Simulation summary

At the transition-state theory on HSE06-D3(BJ)//r2SCAN+rVV10 with a CCSD(T) cluster correction level, the etch step (*N)2(*NH)TiF + H2O(g) → (*N)2TiF(OH)···*NH2 (H2O adding across the Ti-N back bond (to *NH); Ti in place of the reacting Si atom) on (0001) surface of β-Si$_{3}$N$_{4}$ terminated by NH$_{2}$ (6.0 nm⁻²) and NH (6.0 nm⁻²) (supercell cross-section 1.50 nm²) (remark: r2SCAN+rVV10 missed its lab check on barriers) shows a log10 of the reaction rate per free site in s⁻¹ from the gas phase at 1 Torr and 25 °C of -3.3, a log10 of the reaction rate per free site in s⁻¹ from the gas phase at 1 Torr and 250 °C of -1.2, a log10 of the reaction rate per free site in s⁻¹ from the gas phase at 1 Torr and 600 °C of 0.0, a log10 of the rate constant in s⁻¹ for reaction from the adsorbed state at 25 °C of -1.1, a log10 of the rate constant in s⁻¹ for reaction from the adsorbed state at 250 °C of 4.2 and a log10 of the rate constant in s⁻¹ for reaction from the adsorbed state at 600 °C of 7.0.

According to transition-state theory on RPBE//r2SCAN+rVV10, the etch step (*Si)GeH2(OH) + H2O(g) → *SiH + GeH2(OH)2(g) (H2O breaking the last Ge-Si back bond) on (111) surface of silicon with every outermost atom terminated by a single hydrogen atom (supercell cross-section 1.15 nm²) (remark: r2SCAN+rVV10 missed its lab check on barriers; the reference surface relaxed to a lower form) has a log10 of the reaction rate per free site in s⁻¹ from the gas phase at 1 Torr and 25 °C of -25.2, a log10 of the reaction rate per free site in s⁻¹ from the gas phase at 1 Torr and 250 °C of -13.4 and a log10 of the reaction rate per free site in s⁻¹ from the gas phase at 1 Torr and 600 °C of -7.0.

At the transition-state theory on RPBE//r2SCAN+rVV10 level, the etch step (*O)2SiF2 + CF4(g) → (*O)SiF3 + *OCF3 (CF4 breaking the Si-O back bond) on SiO$_{2}$ (amorphous, F coverage 4.1 nm⁻²) (reacting Si: initial d(Si-F) = 1.56, 1.58 Å, d(Si-O) = 1.60, 1.61 Å, 1.61 Å bond broken, 1.45 nm² supercell) (remark: r2SCAN+rVV10 missed its lab check on barriers; one patch of a glass that a learned potential made; one site of one small amorphous model; the surface is metastable, as it has a lower form) shows a log10 of the reaction rate per free site in s⁻¹ from the gas phase at 1 Torr and 25 °C of -58.2, a log10 of the reaction rate per free site in s⁻¹ from the gas phase at 1 Torr and 250 °C of -32.3 and a log10 of the reaction rate per free site in s⁻¹ from the gas phase at 1 Torr and 600 °C of -18.4.

At the transition-state theory on HSE06-D3(BJ)//r2SCAN+rVV10 level, the reaction SiH4(g) + Cl* → H* + SiH3Cl(g) (exchange with a surface group; the two bonds swap partners) at a surface Si atom on Si(001)-(2×1)-Cl surface, one Ge atom located just below the surface reaction site (periodic surface cell, 2.36 nm²) (remark: not checked against measurements) shows a log10 of the reaction rate per free site in s⁻¹ from the gas at 1 Torr and 400 °C of -7.9, a log10 of the reaction rate per free site in s⁻¹ from the gas at 1 Torr and 600 °C of -5.3, a log10 of the reaction rate per free site in s⁻¹ from the gas at 1 Torr and 800 °C of -3.7 and a log10 of the reaction rate per free site in s⁻¹ from the gas at 1 Torr and 1000 °C of -2.5.